Calculated properties

According to DFT (r2SCAN), Pt(Ge) in Hf2Ge in I4/mcm (1-in-8 replacement) has a D(E) averaged from about 0.4 eV below to about 0.4 eV above EF of 0.580 states/eV per atom.
According to mBEEF, SrZnGa in P63/mmc has a D(E) averaged from about 0.4 eV below to about 0.4 eV above EF of 0.658 states/eV per atom.
According to hybrid DFT (HSE06), the (11-20) RuTaGe surface in P-6m2 (d_slab = 4.3 Å) (remark: doubtful: it includes the strain energy of another functional's geometry) has a surface energy σ of 2.22 J/m^2.
At the hybrid DFT (HSE06) level, the (001) surface of TeSe in P212121 (5.6 Å film) (remark: doubtful: this k-mesh is coarse for a metal) shows an IP of 4.94 eV.
According to DFT (r2SCAN), neutral Fe(Al) (8-fold site) in AlFe2Si in Pm-3m (vs. pure elements, 32 atoms/cell) has a formation energy E_f of 0.42 eV.
According to r2SCAN+rVV10, neutral Nb(Mo) (next to 8 Mo) in Mo8Nb in I4/mmm (27-atom simulation cell) has a D(E) averaged from about 0.4 eV below to about 0.4 eV above EF of 0.556 states/eV per atom.
At the DFT (PBEsol) level, the (100) CdPd2Ce2 surface in P4/mbm (d_slab = 3.8 Å) shows a surface energy σ of 1.35 J/m^2.
At the DFT (r2SCAN) level, the (11-20) WNbTa2C4 surface in R3m (d_slab = 6.2 Å) shows a D(E) averaged from about 0.2 eV below to about 0.2 eV above EF of 0.403 states/eV per atom.